crystal & system & functional & remark & work function of the adsorbate-covered surface [eV] \\
\hline
bare C54-phase TiSi2(001) & reacted O3 (split into 3 × O (on Si and Ti)), coverage 0.64 × 10¹⁴ cm⁻² & r2SCAN on r2SCAN+rVV10 geometries & the thin slab distorts; the surface is metastable, as it has a lower form; other products may be lower & 4.24 \\
clean Mo(110) surface & intact adsorbed TaCl5, coverage 0.89 × 10¹⁴ cm⁻² & r2SCAN on r2SCAN+rVV10 geometries & at best metastable, as a reacted form is lower & 5.36 \\
clean Co(0001) surface & intact adsorbed HfCl4, coverage 1.19 × 10¹⁴ cm⁻² & r2SCAN on r2SCAN+rVV10 geometries & - & 4.78 \\
0.25 ML O(fcc)/Ir(111)-(2×2) & adsorbed product of the step RuCp2 → C10H9Ru* + H* (RuCp2 dissociates at a C-H bond of a ring), coverage 0.98 × 10¹⁴ cm⁻² & r2SCAN on r2SCAN+rVV10 geometries & the product may have lower forms & 4.11 \\
TiN(111), with a full layer of O in the places of the next N, and H on one O in three & intact adsorbed OH, coverage 1.08 per nm² & r2SCAN on r2SCAN+rVV10 geometries & an idealized termination; at best metastable, as a reacted form is lower; a bond of the surface opens & 3.20 \\
bare Cu(111) & intact adsorbed BH3, coverage 1.14 per nm² & r2SCAN on r2SCAN+rVV10 geometries & - & 4.86 \\
Ru(0001)-(2×2) with 0.25 ML of O in hcp sites & intact adsorbed HfF4, coverage 0.99 × 10¹⁴ cm⁻² & r2SCAN on r2SCAN+rVV10 geometries & - & 5.88 \\
clean NiSi(010) surface (indexed in Pnma with b as the shortest axis) & intact adsorbed H2Se, coverage 0.89 × 10¹⁴ cm⁻² & r2SCAN on r2SCAN+rVV10 geometries & the thin slab distorts; the surface is metastable, as it has a lower form; at best metastable, as a reacted form is lower & 4.32 \\